gallium zinc oxide (amorphous, 1 Ga per 2 Zn), O atom (bonded to 4 Zn; 3.51 Å from the defect) at an O vacancy holding two H (charge +2; as one H on metal and a hydroxyl; the missing O was bonded to 2 Ga and 1 Zn; nearest metals Ga at 1.9 Å, Ga at 1.9 Å, Ga at 2.9 Å, Zn at 3.0 Å and Zn at 3.3 Å)
functional: r2SCAN meta-GGA
remark: such values missed their lab check; a learned potential made the glass
¹⁷O quadrupolar coupling constant C_Q: 1.84 MHz
EFG tensor asymmetry: 0.51

hydroxylated monoclinic HfO<sub>2</sub>(-111) with terminal and bridging OH densities of 2.3 and 2.3 nm⁻² respectively, ordered monolayer of the silanetriol C12H28O3Si (O-H* + R-Si(OH)3 → O-Si(OH)2R* + H2O, R = dodecyl), areal density 4.58 nm⁻², 2-molecule supercell
functional: rev-vdW-DF2
remark: this kind of calculation missed its lab check; such tilts were far too large; the silanes aren't cross-linked
average tail tilt angle from the surface normal: 38 degrees

alpha-quartz germanium(IV) oxide, Vac<sub>O</sub>–Vac<sub>Ge</sub>, charge state -2
functional: r2SCAN meta-GGA
Bader charge of one O atom 6.8 Å from the defect center: -1.28 e

AuAl2 (Fm-3m), interstitial He, most stable site, He next to 8 Al and 6 Au, He taken from He gas
functional: PBEsol on rescaled r²SCAN geometries
remark: not checked against measurements
solution energy E<sub>sol</sub> excluding zero-point energy: 0.94 eV
dissolution energy with r2SCAN zero-point correction: 1.03 eV

bond-breaking step HCHO* → HCO* + H* on fluorine-precovered rhodium (111), 11.9 F nm⁻², 1.01 nm² surface supercell
functional: optB88-vdW//rev-vdW-DF2
remark: not checked against measurements; an adsorbed state may be short-lived
reaction energy at infinite separation of the adsorbed species: 1.22 eV

regular O atom near the interface of Al2O3 on cation-terminated In0.5Ga0.5As(001), 0.5 Å into the amorphous Al2O3 from interface 1, the upper cation-terminated (001) face of In0.5Ga0.5As against Al2O3, total charge +1, reaction: H in a bond of the channel → H on the interface's O
functional: HSE06 + transition-state theory with a kT/h prefactor
remark: one path at one site in one model; the bonds that change differ from those named; not checked against measurements
log10 of the ZPE-corrected forward rate constant in s⁻¹ at 125 °C: 2.8
log10 of the ZPE-corrected forward rate constant in s⁻¹ at 400 °C: 7.1

Si-site Ge near the boundary between SiO<sub>2</sub> and polar-face 4H-SiC, 1.1 Å into the amorphous SiO2 from interface 2, the C face, (000-1), of 4H-SiC against SiO2, at a site bonded to 1 C + 3 O, Fermi level at the VBM of 4H-SiC, against Ge and Si
functional: r2SCAN meta-GGA
remark: one site in one model; not checked against measurements
formation energy of the defect with charge q = 0: 3.46 eV

SiMe3Cl adsorbed on bare diamond(100), with symmetric dimers (2×1), coverage 0.99 per nm², reacted: split into SiC2H6Cl (on C) and CH3 (on C), 1 Si-C bond opened
functional: RPBE-D3//r²SCAN+rVV10
remark: the same calculation in r2SCAN+rVV10 missed its lab check; other products may be lower
reactive adsorption energy E<sub>ads</sub> vs. gas-phase adsorbate (more negative = stronger binding): -2.85 eV

ordered Mg<sub>0.75</sub>Cd<sub>0.25</sub>Te (P-43m), Li<sub>i</sub> center, atomically ordered alloy
functional: HSE06 hybrid DFT
remark: the guest may have taken a host atom's site; this charge state isn't settled
Li–Te nearest-neighbour bond length for charge -1: 2.65 Å

HfO<sub>2</sub>/SiO<sub>2</sub> on strained Si<sub>0.75</sub>Ge<sub>0.25</sub>(001) lattice-matched in plane to Si, Ge atom (bonded to 2 Si at 2.35 Å, 1 P at 2.35 Å and 1 Ge at 2.45 Å; bonded to the added P; 1.8 Å into the Si0.75Ge0.25 from the Si0.75Ge0.25/SiO2 interface at the channel's lower face) at a Si dangling bond (backed by two Ge and one Si) with P in place of the Si (charge 0; 0.5 Å into the Si0.75Ge0.25 from the Si0.75Ge0.25/SiO2 interface at the channel's lower face) in a stack
functional: HSE06 ΔSCF
remark: atoms' shifts narrowly missed their lab check; one small model of the interface; the alloy is an ordered stand-in
Ge 2p XPS peak shift towards higher binding energy from the mean peak position inside defect-free Si<sub>0.75</sub>Ge<sub>0.25</sub>: 0.11 eV

amorphous SiO<sub>2</sub> grafted with 4.1 Si-CH<sub>3</sub> per nm², one impact of a neutral 25 eV Ar atom, along the normal, straight-in line passing 1.54 Å from O (z = −3.2 Å) and 1.40 Å from O (z = −5.8 Å), z from the top, slab at 0 K, depth convention positive below the host's highest atom
functional: r²SCAN molecular dynamics
remark: one trajectory, not a mean; a learned potential made the glass
projectile nearest-neighbour distance after 465.2 fs: 3.39 Å

amorphous multicomponent oxide with In, Ga and Zn cations in a mole ratio of 2:1:3, In atom (bonded to 5 O; to 6 O without the defect; 2.33 Å from the defect) at an O vacancy holding one H (charge -1; as H on metal; the missing O was bonded to 1 In, 1 Ga and 1 Zn; nearest metals Zn at 1.7 Å, Ga at 1.7 Å, In at 2.3 Å, In at 2.8 Å and Zn at 3.2 Å)
functional: r2SCAN meta-GGA
remark: such values missed their lab check, which had only other elements; a learned potential made the glass; it may ionize in a larger cell; metals trap two of the electrons, and in HSE06 such forms are almost never as stable as charge +1
quadrupole coupling constant C_Q of ¹¹⁵In: 204 MHz
EFG tensor asymmetry: 0.75

reaction Ti(CH3)(Cp)* → Ti(Cp)* + CH3* on Si/Ti-terminated Ti5Si3(0001)
functional: harmonic transition-state theory on optB88-vdW//rev-vdW-DF2
remark: the same calculation in rev-vdW-DF2 missed its lab check on barriers; the program warned about an electronic state
log10 of the forward rate constant in s⁻¹ at 200 °C: 6.4
log10 of the forward rate constant in s⁻¹ at 300 °C: 7.6
log10 of the forward rate constant in s⁻¹ at 400 °C: 8.5
log10 of the site-normalized backward rate constant in s⁻¹ at unit coverages, 300 °C: 0.5

pristine β-Si<sub>3</sub>N<sub>4</sub>(0001), N atom (bonded to 2 C and Si, and to Si of the surface; one of 2 alike) of intact adsorbed SiH(NMe2)3, surface concentration Γ = 0.67 nm⁻²
functional: HSE06 ΔSCF on r²SCAN+rVV10 geometries
remark: its lab check passed, but had no case like this; the surface is metastable, as it has a lower form; at best metastable, as a reacted form is lower
N 1s BE (vs. E<sub>vac</sub> of the adsorbate-free surface, one-point calibration to experiment): 405.92 eV
binding energy offset of the nitrogen 1s photoemission peak from the substrate's own peak: 3.26 eV

cleavage of the Ta–O bond by aqueous OH⁻ in the TaO(OH)<sub>2</sub>-OTaO(OH)<sub>2</sub> cluster model of Ta<sub>2</sub>O<sub>5</sub>, with 6 extra water molecules treated explicitly, 1 mol L⁻¹ etchant, via hydrolysis
functional: PBE0-D3(BJ)/SMD//B3LYP-D4
remark: this method missed its lab check; the change with temperature is unreliable; the metal has fewer neighbors than in many solids, so may react far more easily than its film; the metal may hold too few waters; ωB97M-V's barriers on metals are below measured ones; forms with a further bridge, which can be much lower, were left out
log10 of the pseudo-first-order Eyring rate constant per bond in s⁻¹ at 80 °C and 1 mol/L etchant: 4.6

aluminium (Fm-3m), pair of H atoms occupying interstitial sites, 108-site supercell, pair separation 3.61 Å, 1 common host neighbor, each H coordinated by 4 Al
functional: RPBE on rescaled r²SCAN geometries
remark: not checked against measurements
binding energy E<sub>b</sub> (positive values indicate an attractive interaction): -0.021 eV

tetragonal strontium titanium trioxide, Ag<sub>Ti</sub> center, charge +1, atom: O with 1 Ag at 1.98 Å, 1 Ti at 2.01 Å and 4 Sr at 2.61 to 2.94 Å, 2.0 Å from the defect
functional: r²SCAN ΔSCF
remark: such values missed their lab check; metastable, as the same atoms form a lower defect; less sure, as charge may have moved towards the hole
O 1s BE shift referenced to the same crystallographic site in the pristine host: 0.16 eV
ΔE<sub>B</sub>(O 1s) relative to the perfect-crystal O site average: 0.16 eV
final-state contribution to the O 1s core-level shift relative to the same site in the perfect crystal: -0.52 eV

cubic yttrium sesquioxide (Ia-3), Pt<sub>i</sub> center, in the lowest-lying minimum on its diffusion path
functional: DFT (PBEsol)
remark: not checked against measurements
relaxation volume in charge state 0: 20.7 Å^3

GaN(10-10) with one NH<sub>2</sub> on each surface Ga atom and one H on each surface N atom, surface N atom (bonded to 3 H and Ga; donating an H bond to F, donating an H bond to N; 0.1 Å above the adsorbate-free surface's top heavy atom) beside reacted HF (split into F (with no bond to the surface) and H (on N)), surface concentration Γ = 1.01 nm⁻²
functional: r²SCAN+rVV10
remark: other products may be lower
smallest bonded N–H distance: 1.01 Å
length of the longest nitrogen–hydrogen bond: 1.09 Å
length of the N–Ga bond: 1.97 Å
H-bond distance between its own H and the accepting N atom: 1.98 Å
H-bond distance between its own H and the accepting F atom: 1.44 Å

near-interface Si dangling bond (back bonds: 2 Si, 1 O) in HfO<sub>2</sub> on Si(001), 0.6 Å into the Si from interface 2, the lower (001) face of Si against HfO2, total charge 0, reaction: Si• + H2O → Si-OH + H
functional: HISS
remark: one path at one site in one model; the released atom ends up bonded, not free; an end point may not be fully relaxed; the path dips below its start; not checked against measurements
E<sub>IS</sub> − E(DB⁰) − E(H<sub>2</sub>O, gas): -0.29 eV

niobium trialuminide (I4/mmm), Mn in solid solution, rich limits from the elemental reference phases or the onset of spontaneous vacancy formation, neglecting secondary compound phases
functional: optB86b-vdW on r²SCAN geometries
remark: the same calculation in r2SCAN missed its lab check
equilibrium activation energy Q for diffusion via Al vacancies in the Nb-rich limit, measured from its lowest-energy site: 2.87 eV
Q (V_Al mechanism, equilibrium, Al-rich, from the most stable site): 4.96 eV

gas-phase ion-pair formation e⁻ + CoCp(CO)(py) → CoCp(py)⁻ + CO⁺ + e⁻, py: pyridine
functional: B2GP-PLYP-D3(BJ)//ωB97X-D3(BJ)
remark: not checked against measurements; the double hybrid and the other functionals disagree; a ground state's spin is unsure; spin-contaminated
thermochemical onset at 0 K: 13.95 eV

hydroxylated monoclinic ZrO2(-111), with 4.5 bridging OH per nm², reaction O-H* + AlEt3 → O-AlEt2* + C2H6 (first ligand exchange), 1.33 nm² cell
functional: r²SCAN+rVV10
calculated HOMO–LUMO gap of the thin slab before reaction (including surface states): 4.43 eV
calculated HOMO–LUMO gap of the thin slab at the TS (including surface states): 2.79 eV
calculated final-state band gap E<sub>g</sub> of the thin slab (with surface states, without any gas-phase product): 3.70 eV

amorphous multicomponent oxide with In, Ga and Zn cations in a mole ratio of 2:1:1, In atom (neighbours O at 2.03, 2.07, 2.12, 2.15 and 2.16 Å; nearest metal In at 3.14 Å; 4.92 Å from the defect) at an O vacancy with one H 3.2 Å away (charge 0; as H on metal; the missing O was bonded to 2 Ga and 1 Zn; the metals nearest to the vacant site are Ga at 1.8 Å, In at 1.9 Å, Zn at 1.9 Å, Ga at 3.2 Å and Ga at 3.3 Å)
functional: r2SCAN meta-GGA
remark: not checked against measurements; a learned potential made the glass; this method's Ga and In couplings were 30 to 70% too small in two measured radicals; the isotropic part lacks core polarization; this form is never the stable one in HSE06
isotropic ¹¹⁵In HFCC: 101 MHz
¹¹⁵In hyperfine interaction along the principal axis of weakest coupling: 99.0 MHz
A<sub>mid</sub>(¹¹⁵In) (hyperfine principal value of intermediate magnitude): 99.0 MHz
largest-magnitude eigenvalue of the In-115 hyperfine matrix: 105 MHz